First-principles data

At the DFT (LDA) level, Ni2AuSn in I4/mmm shows a DOS within ~0.4 eV of E$_F$ of 0.538 states/eV per atom.

At the DFT (LDA) level, AlB2-type tungsten diboride in P6/mmm shows a DOS within ~0.4 eV of E$_F$ of 0.437 states/eV per atom.

According to GAM, Pt$_4$NiHg in P4/mmm has a DOS within ~0.4 eV of E$_F$ of 1.078 states/eV per atom, a spin polarization near E$_F$ of -36.96 % and a maximum site-projected spin moment of 0.933 μ_B.

According to DFT-r2SCAN, Ag3Ga3S3Te2Se in P31m has a DOS within ~0.4 eV of E$_F$ of 0.461 states/eV per atom.

According to r2SCAN+rVV10, La2Co4B2SiGe in Amm2 has a DOS within ~0.4 eV of E$_F$ of 0.529 states/eV per atom.

According to HSE12, NiPt$_2$Au$_9$ in C2/m (remark: doubtful: the cells may be in different spin or electronic states, so their differences needn't come from the stated change) has a DOS within ~0.4 eV of E$_F$ of 0.295 states/eV per atom.

According to r2SCAN+SOC, Zr3Sc3Ru2Pd4 in I4/mmm (+1.6% biaxial strain in the (110) plane, other dimensions held) has a DOS within ~0.4 eV of E$_F$ of 0.649 states/eV per atom, an E(ε) − E(0) of 9.321 meV/atom and a mean in-plane stress (negative in compression) of 4.931 GPa.

At the HSEsol level, Fe$_3$CoB$_2$ in Fmm2 shows a DOS within ~0.4 eV of E$_F$ of 0.308 states/eV per atom, a spin polarization near E$_F$ of -20.93 %, a maximum site-projected spin moment of 3.008 μ_B and a ΔH$_{mix}$ relative to Fe$_2$B (I4/mcm) and Co$_2$B (I4/mcm) of -10.35 meV/atom.

At the r2SCAN+SOC level, La$_4$Ru$_4$Si$_3$Ge in I4mm (at a pressure of 1.5 GPa) shows a DOS within ~0.4 eV of E$_F$ of 0.653 states/eV per atom.

At the HISS level, Ta$_2$Nb$_2$Au in C2/m shows a DOS within ~0.4 eV of E$_F$ of 0.653 states/eV per atom and an ω$_{max}$(Γ) of the simulation cell of 241.4 cm-1.

At the vdW-DF3-opt2 level, AlIn$_2$P$_3$ in P6$_3$22 shows a DOS within ~0.4 eV of E$_F$ of 0.355 states/eV per atom.

According to DFT (LDA), Cr$_3$Pd$_2$ in Fmmm has a DOS within ~0.4 eV of E$_F$ of 1.093 states/eV per atom.

According to vdW-DF-cx, KRbF4 in Cmmm (remark: doubtful: the average over energy may be far from the value at the Fermi level itself, and can even change the other way) has a DOS within ~0.4 eV of E$_F$ of 0.920 states/eV per atom.

According to AM05, Fe2AlSi in Fm-3m has a DOS within ~0.4 eV of E$_F$ of 0.819 states/eV per atom.

At the DFT-r2SCAN level, VRuAu$_2$ in P4/mmm (remark: doubtful) shows a DOS within ~0.4 eV of E$_F$ of 0.590 states/eV per atom, a spin polarization near E$_F$ of 78.77 %, an ω$_{max}$(Γ) of the simulation cell of 224.7 cm-1 and a maximum site-projected spin moment of 2.037 μ_B.

According to DFT-PBEsol, In$_2$Ge$_2$Ga$_2$Te$_3$Se$_3$ in Amm2 has a DOS within ~0.4 eV of E$_F$ of 0.327 states/eV per atom and an ω$_{max}$(Γ) of the simulation cell of 170.5 cm-1.

At the optB88-vdW level, Hf6CuAg5 in Cmm2 shows a DOS within ~0.4 eV of E$_F$ of 0.519 states/eV per atom.

At the DFT-PBEsol level, MgCd3Pt4In4 in P-43m shows a DOS within ~0.4 eV of E$_F$ of 0.418 states/eV per atom, a Hill-averaged shear modulus G$_H$ of 19.34 GPa, a Young's modulus (Voigt–Reuss–Hill average) of 54.50 GPa, an ω$_{max}$(Γ) of the simulation cell of 236.6 cm-1, a ΔH$_{mix}$ relative to MgPtIn (F-43m) and CdPtIn (F-43m) of -2.199 meV/atom and a Poisson's ratio ν$_H$ in the Hill approximation of 0.409.

According to HSE03+SOC, Au$_4$Te$_2$SeS in Cm (remark: doubtful: it relaxed to a cell whose proportions differ from the given one's by over 8%) has a DOS within ~0.4 eV of E$_F$ of 0.188 states/eV per atom.

According to vdW-DF2, In$_2$Al$_4$N$_3$As$_3$ in P3m1 (at the lattice parameters of Ga$_2$Al$_4$N$_3$As$_3$) has a DOS within ~0.4 eV of E$_F$ of 0.098 states/eV per atom.

At the rMGGAC level, GaAlFe6Si4 in No. 139 (uniaxially strained by +3% along [001], zero transverse strain) shows a DOS within ~0.4 eV of E$_F$ of 0.537 states/eV per atom.

According to DFT-r2SCAN, MoTaNbAl$_9$ in Fmm2 has a DOS within ~0.4 eV of E$_F$ of 0.299 states/eV per atom.

At the DFT-r2SCAN level, VRhZn in P4/nmm shows a DOS within ~0.4 eV of E$_F$ of 0.621 states/eV per atom.

At the DFT-HSE06 level, VRuIr$_2$O$_8$ in Immm shows a DOS within ~0.4 eV of E$_F$ of 0.143 states/eV per atom, a spin polarization near E$_F$ of 87.95 % and a maximum site-projected spin moment of 1.114 μ_B.

According to DFT-PBEsol, ZrAl$_2$B$_6$ in R-3m has a DOS within ~0.4 eV of E$_F$ of 0.212 states/eV per atom, a Hill-averaged shear modulus G$_H$ of 124.8 GPa, a Young's modulus (Voigt–Reuss–Hill average) of 310.4 GPa, an ω$_{max}$(Γ) of the simulation cell of 951.5 cm-1, a ΔH$_{mix}$ relative to ZrB$_2$ (P6/mmm) and AlB$_2$ (P6/mmm) of 103.3 meV/atom and a Poisson's ratio ν$_H$ in the Hill approximation of 0.244.

According to DFT (LDA), Ir4Cu5Pd in P2/m has a DOS within ~0.4 eV of E$_F$ of 0.661 states/eV per atom and a ΔH$_{mix}$ relative to Ir$_2$Pd$_3$ (R-3m) and Ir$_2$Cu$_3$ (R-3m) of -32.32 meV/atom.

At the DFT-r2SCAN level, W$_3$Te$_4$ in P6$_3$/m (-3% uniaxial deformation along [1-100]) shows a DOS within ~0.4 eV of E$_F$ of 0.556 states/eV per atom, an E(ε) − E(0) of 5.764 meV/atom and a uniaxial stress (tension positive) of -2.598 GPa.

At the DFT-HSE06 level, Mg2CdSc6Hg3 in Cmmm shows a DOS within ~0.4 eV of E$_F$ of 0.596 states/eV per atom.

According to DFT-PBEsol, zirconium monosilicide in Cmcm has a DOS within ~0.4 eV of E$_F$ of 0.504 states/eV per atom.

At the DFT-PBEsol level, Pd$_4$Pt$_2$Ge$_3$ in Amm2 shows a DOS within ~0.4 eV of E$_F$ of 0.229 states/eV per atom, a Hill-averaged shear modulus G$_H$ of 49.21 GPa, a Young's modulus (Voigt–Reuss–Hill average) of 136.0 GPa, an ω$_{max}$(Γ) of the simulation cell of 247.5 cm-1, a Poisson's ratio ν$_H$ in the Hill approximation of 0.382 and a polycrystalline longitudinal elastic wave velocity v$_l$ of 4.497 km s⁻¹.

According to r2SCAN+SOC, In6N2PAs3 in P3m1 has a DOS within ~0.4 eV of E$_F$ of 0.083 states/eV per atom.

At the DFT (LDA) level, Ba6InGaO10 in I-42m shows a DOS within ~0.4 eV of E$_F$ of 1.088 states/eV per atom.